{"compound": "Sr₂Zn₃F₁₀", "space_group": "C2/m, no. 12", "method": "r²SCAN", "hole mass 28° off the ab-plane normal [m0]": 9.0, "hole effective mass along [010] [m0]": 10, "hole effective mass at 9° from [101̄] [m0]": 24}